Formula, Space group, System, Theory, Remark, Result
V-Cr-Mn compound V₃CrMn₂, P4/mmm, -, r²SCAN+SOC, -, orbital contribution to the Cr magnetic moment with spins oriented along the c axis -0.005 μ_B; orbital contribution to the Mn magnetic moment with spins oriented along the c axis 0.011 μ_B; Cr orbital moment for magnetization along the a axis -0.006 μ_B; Mn orbital moment for magnetization along the a axis 0.011 μ_B
K₂LiMnP₂ (potassium lithium manganese phosphide), Ibam, -, r²SCAN+SOC, -, orbital moment μ_L of Mn for b-axis magnetisation 0.003 μ_B; orbital contribution to the Mn magnetic moment with spins oriented along the c axis 0.005 μ_B
Cd3O2S, Cc, "Mn on Cd's site, site 4a at 0.06 0.23 0.51", r²SCAN with HSE06 band edges, -, zero-phonon line (ZPL) for electron capture at q = +2 0.59 eV
La-Pd-Pt-Pb compound La₃PdPt₂Pb₃, P6̄2m, -, r2SCAN meta-GGA, -, unsigned quadrupole coupling constant (QCC) of Pd 4.74 MHz; highest pure quadrupole resonance frequency of palladium 1.42 MHz; EFG tensor eigenvalue V_zz for Pt 33.6 ×10²¹ V/m²; asymmetry parameter η of the Pt EFG tensor 0.00
BiRhS, P213, -, GW (G0W0@r²SCAN), -, calculated E_g^dir 1.11 eV; calculated band-gap energy (incl. SOC) 0.62 eV; calculated minimum vertical band gap in the presence of SOC 0.96 eV
Sr₃CoTaO₇ (strontium cobalt tantalum oxide), Aea2, -, r²SCAN+U, -, magnitude of m_s(Co) with SOC 2.85 μ_B
KHfCl₁₄ (potassium hafnium chloride), P1, -, r²SCAN+rVV10 shifted to the HSE06 gap, -, optical absorption coefficient for vertical transitions at a wavelength of 589 nm 8.1 per μm
ZrFe2SiC, Cmcm, -, r²SCAN+SOC, -, magnetic anisotropy energy density 0.68 MJ/m³; magnetic anisotropy energy (MAE) 0.13 meV per magnetic atom
CoIr3, Pmmn, -, r²SCAN+SOC, -, magnetic anisotropy energy density 5.86 MJ/m³; magnetic anisotropy energy (MAE) 2.0 meV per magnetic atom; μ₀H_a 23 T; hardness parameter κ 4.32; theoretical maximum energy product 79 kJ/m³
V₂IrGe (vanadium iridium germanide), P2₁/m, -, r²SCAN+SOC, -, m_L(Ir) with the spin axis along [1 0 −0.57] 0.007 μ_B; m_L(Ir) with the spin axis along [0.81 0 1] 0.009 μ_B
Au-Zn compound AuZn₂, Cmcm, 197Au Mössbauer spectroscopy, r2SCAN meta-GGA, -, quadrupole splitting ΔE_Q of Au 0.13 mm/s; EFG tensor eigenvalue V_zz for Au 1.21 ×10²¹ V/m²; asymmetry parameter η of the Au EFG tensor 0.10
ordered Cd₀.₈Zn₀.₂Te, R3m, -, r²SCAN+SOC, "The undoped crystal's own electrons and holes change the coefficient by 10 μV/K or more up to 10¹⁸ per cm³ at 900 K, and the second set's often at heavier doping and lower temperature too. Those values hang on the gap, and on giving electrons and holes the same relaxation time. r2SCAN usually makes a gap too narrow. HSE06 gives these bands a gap of 1.28 eV", intrinsic Seebeck coefficient along the c axis at 600 K -640 μV/K; intrinsic Seebeck coefficient along the c axis at 900 K -391 μV/K
Au-Zn-Ga compound Au₂ZnGa, C2/c, 197Au Mössbauer spectroscopy, r2SCAN meta-GGA, -, quadrupole splitting ΔE_Q of Au -1.77 mm/s; EFG tensor eigenvalue V_zz for Au -16.4 ×10²¹ V/m²; asymmetry parameter η of the Au EFG tensor 0.30
Y₃AuS₆ (yttrium gold sulfide), P1̄, -, r2SCAN meta-GGA, -, Y RMS displacement per axis at 0 K 0.042 Å; Au RMS displacement per axis at 0 K 0.032 Å; S RMS displacement per axis at 0 K 0.052 Å
V-Ni-Pt compound V₅NiPt₄, P4/mmm, -, r²SCAN+SOC, -, orbital contribution to the Ni magnetic moment with spins oriented along the c axis 0.026 μ_B; Ni orbital moment for magnetization along the a axis 0.017 μ_B
FeN, F-43m, -, r2SCAN meta-GGA, -, Fe RMS displacement per axis at 298 K 0.071 Å; N RMS displacement per axis at 298 K 0.076 Å
Co3Pd, P63/mmc, -, r²SCAN+SOC, -, orbital contribution to the Pd magnetic moment with spins oriented along the c axis 0.023 μ_B; Pd orbital moment for magnetization along the a axis 0.022 μ_B
Fe-Co-Pt compound FeCo₂Pt₆, Fmmm, -, r²SCAN+SOC, -, magnetic anisotropy energy density 2.76 MJ/m³; magnetic anisotropy energy (MAE) 0.73 meV per magnetic atom; μ₀H_a 8.2 T; hardness parameter κ 2.21; theoretical maximum energy product 141 kJ/m³
CeAuAl, Pnma, 197Au Mössbauer spectrum, r2SCAN meta-GGA, -, quadrupole splitting ΔE_Q of Au 1.42 mm/s; EFG tensor eigenvalue V_zz for Au 12.8 ×10²¹ V/m²; asymmetry parameter η of the Au EFG tensor 0.54
Hf-Fe-In compound Hf₂Fe₂In, Cmmm, -, r²SCAN+SOC, -, orbital contribution to the Hf magnetic moment with spins oriented along the c axis -0.026 μ_B; orbital contribution to the In magnetic moment with spins oriented along the c axis -0.003 μ_B; Hf orbital moment for magnetization along the a axis -0.024 μ_B; In orbital moment for magnetization along the a axis -0.002 μ_B
GeIrS₄, C2/m, -, r²SCAN+rVV10, -, unsigned quadrupole coupling constant (QCC) of Ir 219 MHz; highest pure quadrupole resonance frequency of iridium 117 MHz
Ba(H₂PO₂)₂ (barium phosphinate), Ccce, -, r²SCAN+rVV10 and r²SCAN, -, effective mass of the hole polaron 6.8 mₑ
Ti₇Sn₃O₂₀ (titanium tin oxide), Cmmm, -, r²SCAN+SOC, -, intrinsic S_aa(900 K) -48 μV/K; Seebeck tensor component S_bb at 900 K without doping 608 μV/K; intrinsic Seebeck coefficient along the c axis at 900 K -738 μV/K
SiO₂(101) [I4̄2d] with a ScPd₃(111) [Pm3̄m] overlayer, -, -, r²SCAN+rVV10, this method failed a lab check: work of separation, work of separation 1.30 J/m²